t-Se by r2SCAN → lowest zone-center optical phonon frequency (negative if imaginary) 92.92 cm^-1
GeSi2O6 [C2], -2% uniaxial strain along [001] by rigid-ion Morse (force field) → lowest zone-center optical phonon frequency (negative if imaginary) 136.7 cm^-1
ordered Ta0.5Nb0.5P [Cm] by PBEsol → lowest zone-center optical phonon frequency (negative if imaginary) 134.7 cm^-1
L12 FeNi3 [Pm-3m] by r2SCAN → lowest zone-center optical phonon frequency (negative if imaginary) 212.0 cm^-1
Mg3CdZn2Se6 (magnesium cadmium zinc selenide) [P3m1] by PET-OMat-S (machine-learned potential) → lowest zone-center optical phonon frequency (negative if imaginary) 25.45 cm^-1
Ag2S [Pn-3m] by PBE+D3 → lowest zone-center optical phonon frequency (negative if imaginary) 32.44 cm^-1
ordered CdS0.75Se0.25 [Pmm2], (001)-plane biaxial strain: +1.6%, cell clamped out of plane by Stillinger-Weber (force field) → lowest zone-center optical phonon frequency (negative if imaginary) 85.27 cm^-1
Ga6As2PSb3 [P31m] by PBE → lowest zone-center optical phonon frequency (negative if imaginary) 47.16 cm^-1
ordered InP0.5As0.5 [P-4m2], -2% [001] uniaxial strain by PBEsol → lowest zone-center optical phonon frequency (negative if imaginary) 55.50 cm^-1
CdCl2 (cadmium chloride) [R-3m], -0.75% [1-100] uniaxial strain by PET-OMat-S+D3(BJ) (machine-learned potential) → lowest zone-center optical phonon frequency (negative if imaginary) 123.3 cm^-1
Sc2InN3 (scandium indium nitride) [P4/mmm], +3% [001] uniaxial strain by MACE-MPA-0 (machine-learned potential) → lowest zone-center optical phonon frequency (negative if imaginary) 85.39 cm^-1
WVN2 (tungsten vanadium nitride) [P4/mmm] by MACE-MPA-0 (machine-learned potential) → lowest zone-center optical phonon frequency (negative if imaginary) -155.2 cm^-1